At the r²SCAN level, AgScGeS$_{3}$ (space group Cmcm, orthorhombic) shows an electron DOS effective mass of 0.79 mₑ, a N$_{c}$ at 300 K of 1.8e+19 per cm³, a gap to the next-higher conduction band of 1.03 eV, an effective mass (holes) of 0.58 mₑ, a density of states effective mass of holes of 0.78 mₑ and a valence band effective density of states N$_{v}$ at 300 K of 1.7e+19 per cm³.

At the r2SCAN+rVV10 shifted to the HSE06 gap level, Cs$_{5}$Am$_{2}$S$_{4}$ICl$_{8}$ (space group Immm, orthorhombic) shows a theoretical onset energy in excess of the band gap E$_{g}$ of 0.06 eV, an optical absorption edge at 10 μm⁻¹ (direct transitions only) of 1.22 eV, an α$_{dir}$(589 nm) of 2.6 per μm and an ideal solar conversion efficiency of a 0.5 micron thick PV cell without phonon-assisted absorption of 26.7 %.

At the r2SCAN+rVV10 level, BaPb2Se3 (space group Immm) shows a 5p orbital population per Ba atom (occupied states) of 6.0, a barium 5p band centre (filled states only, valence band top at zero) of -12.36 eV, a 6s orbital population per Pb atom (occupied states) of 2.0, a lead 6s band centre (filled states only, valence band top at zero) of -7.09 eV, a 6p orbital population per Pb atom (occupied states) of 1.6 and a 4p orbital population per Se atom (occupied states) of 4.9.

At the r²SCAN level, Ca3CuIrO6 (space group C2/c) shows a single-crystal elastic constant C11 of 172 GPa, a single-crystal elastic constant C12 of 96.7 GPa, a single-crystal elastic constant C13 of 87.2 GPa, a single-crystal elastic constant C22 of 168 GPa, a single-crystal elastic constant C23 of 71.9 GPa and a single-crystal elastic constant C33 of 216 GPa.

According to r²SCAN, Sr$_{4}$PdZn$_{3}$ (space group Pmm2, orthorhombic) has a single-crystal elastic constant C44 of 17.3 GPa, a single-crystal elastic constant C55 of 17.2 GPa and a single-crystal elastic constant C66 of 16.5 GPa.

At the r2SCAN+rVV10 level, LiAgSn$_{2}$Cl$_{6}$ (space group R3, rhombohedral) shows a conduction-band effective mass of 1.40 mₑ.

At the r2SCAN+rVV10 level, La$_{4}$CSe$_{2}$S (space group P2/m, monoclinic) shows a 5d orbital population per La atom (occupied states) of 2.0, a 4f orbital population per La atom (occupied states) of 0.2, a lanthanum 4f band centre (filled states only, Fermi level at zero) of -2.32 eV, a 2p orbital population per C atom (occupied states) of 3.2, a carbon 2p band centre (filled states only, Fermi level at zero) of -1.47 eV and a 4p orbital population per Se atom (occupied states) of 4.5.

According to r2SCAN+rVV10, La$_{4}$CBi$_{2}$ (space group P2$_{1}$/m, monoclinic) has a mean atoms-in-molecules (AIM) charge on La of 1.31 e, a mean atoms-in-molecules (AIM) charge on C of -1.83 e and a mean atoms-in-molecules (AIM) charge on Bi of -1.70 e.